| Crystal | Theory | Breaking C-H bond distance at the TS [Å] | Magnitude of the TS imaginary frequency with the slab atoms held fixed [1/cm] | net charge on the adsorbate at the saddle point (Bader partitioning) [e] | Zero-point energy correction to the forward activation energy [eV] |
|---|---|---|---|---|---|
| reaction WCp2* → W(cyclo[CCHCHCHCH])(Cp)* + H* on W(110) | rev-vdW-DF2 | 1.53 | 1025 | -1.53 | -0.16 |
| CH₃C(N)NC(CH₂)O(ads) → CH₃C(N)NC(CH)O(ads) + H(ads) on the Cu(111) surface | rev-vdW-DF2 | 1.82 | 786 | -1.42 | -0.19 |